compound	space group	system	method	substitutional energy [eV]
ordered MoS0.5SeTe0.5	No. 156	Sb_Se (site 1 of 2), 1 of 8 replaced	PBE+D3(BJ)	1.81